Simulation summary

Calculations on the (100) surface of GaBi (P4/nmm) (11.7 Å film) with DFT-PBEsol yield a work function of 4.05 eV. Calculations on the (10-10) surface of CuAl3 (P-3m1) (9.6 Å film) with DFT-PBEsol yield a work function of 4.09 eV. With WC, we obtain for the (100) face of tetragonal Cu2BaPAs (I4mm, #107) (6.1 Å thin film) a work function of 3.83 eV. Calculations on a two-dimensional crystal of monoclinic SnGeSb4Se8 (Cm, #8) (2-layer stack) with DFT (LDA) (remark: doubtful) yield a work function of 5.70 eV. With r2SCAN+rVV10, we obtain for the (11-20) surface of WMoN2 (P3m1) (8.7 Å film) a work function of 4.19 eV. Calculations on the (0001) face of hexagonal TaSi2 (10.9 Å thin film) with revPBE yield a work function of 4.05 eV. Experiment gives TaSi2 (P6222) a work function of 4.71 eV (298 K). Calculations on the (11-20) face of rhombohedral SiTiN2 (R-3m, #166) (4.2 Å thin film) with DFT (LDA) yield a work function of 4.28 eV. With DFT-PBEsol, we obtain for the (001) face of monoclinic Al4Ni3 (C2/m, #12) (4.5 Å thin film) a work function of 4.51 eV. Calculations on the (110) surface of B2 CoFe (Pm-3m) (8.0 Å film) with DFT-PBE yield a work function of 4.88 eV. With DFT-PBE, we obtain for a neutral selenium-site vacancy (V_Se) (next to 3 Ti) in a sheet of SnTi3Se8 (36-atom host supercell) (remark: doubtful) a work function of 5.08 eV. With DFT (LDA), we obtain for the (001) face of C11b MoSi2 (7.8 Å thin film) a work function of 4.59 eV. In the lab, MoSi2 (I4/mmm) shows a work function of 4.5 eV. With r2SCAN+SOC, we obtain for the (110) face of tetragonal PbZnPdRu (P4mm, #99) (4.6 Å thin film) a work function of 4.31 eV.